According to DFT (r2SCAN), Fe substituting for Ni (site 3 of 3) in Ca2IrNi4Sb3 (C222) (1 in 12) has a mean density of states in a window of roughly ±0.4 eV centred on E_F of 0.701 states/eV per atom, a spin polarization around the Fermi energy of -6.05 %, a net spin magnetic moment per cell of 5.565 Bohr magnetons and a maximum atom-resolved spin moment of 2.789 Bohr magnetons.
According to PBEsol+DMFT, Bi substituting for Mo (site 2 of 2) in HfNb3Mo2N6 (P3m1) (1 in 8) has a largest screened d-shell local moment in the paramagnetic phase of 0.159 Bohr magnetons and a largest equal-time local magnetic moment of any d shell of 1.684 Bohr magnetons.